Task: estimate the r²SCAN+rVV10 result for P42/nmc tetragonal HfO2:(Nb,N), Nb on 12.5% of cation sites, N on 6.25% of anion sites (fully relaxed, single Hf28Nb4O60N4 SQS).
Answer: mean Bader charge of Nb 2.72 e, mean Bader charge of Hf 2.73 e, mean Bader charge of O -1.35 e and mean Bader charge of N -1.57 e

Task: estimate the r²SCAN on HSE06 geometries result for a magnesium-for-silicon substitution in 4H-SiC (4H polytype, charge -1, spin 1/2, on the quasi-cubic site of Si, about Cs symmetry, nucleus: Si with 4 C at 1.85 to 1.89 Å, 1.85 Å from the atom with the most spin, mean of 2 alike) (remark: the isotropic part lacks core polarization).
Answer: isotropic ²⁹Si hyperfine coupling a 25.4 MHz and axial ²⁹Si hyperfine coupling b (A∥ = a + 2b) 0.74 MHz

Task: estimate the RPBE//rev-vdW-DF2 result for the reaction SiBr3N(CH3)2* → N(CH3)2* + SiBr3* on Si-terminated C54-TiSi2(111) (remark: a lower path, on which other bonds change too, may exist; only an estimate, as no saddle converged; further bonds break past the saddle; the reactant is unbound in this method, so this means little).
Answer: activation barrier from the adsorbed reactant 1.29 eV

Q: What does RPBE give for Al_ad on Ca-terminated C15-Al2Ca(111) (outermost atoms shifted to the lowest-energy configuration found without enlarging the as-cut cell) (remark: not checked against measurements; uses lower magnetic states in which it wasn't relaxed; this form of the face wouldn't be stable in equilibrium)?
A: The effective formation energy (against the bulk, stoichiometric crystal at 300 °C) is 0.82 eV.

Task: estimate the r²SCAN + T-matrix and Boltzmann transport result for a calcium-for-indium substitution in ZnInGaO4 (R3m) (ordered host, defect charge -1, defect density 1E20/cm³, carrier scattering of phonons omitted, direction-averaged) (remark: this method missed its lab check on dopants that give free carriers; the real, disordered material conducts heat much less well).
Answer: lattice thermal conductivity at 300 K (with only the defect's mass change) 23.4 W/(m K)

Task: estimate the ωB97M(2)//PBE0-D3(BJ) result for the gas-phase reaction Se(OSiMe3)2 → Se(OSiMe3) + OSiMe3 (remark: not checked against measurements).
Answer: bond dissociation enthalpy at 298 K 304.1 kJ/mol

Q: What does PW6B95-D3(BJ)//ωB97X-D3(BJ) give for the gas-phase reaction SiH2I2 + CH3OH → SiH2IOCH3 + HI (remark: the same calculation in ωB97M-V missed its lab check on activation energies; a lower saddle may exist)?
A: The activation enthalpy at 298 K (from separated reactants, singlet path) is 46.6 kJ/mol.

Q: What does detailed balance with unit sticking on RPBE//rev-vdW-DF2 give for NO adsorbed on Co/Si-terminated CoSi(100) (remark: the same calculation in rev-vdW-DF2 missed its lab check on binding energies)?
A: The log10 of the desorption rate constant in s⁻¹ (200 °C) is -5.4, the log10 of the desorption rate constant in s⁻¹ (300 °C) is -1.7 and the log10 of the desorption rate constant in s⁻¹ (400 °C) is 0.9.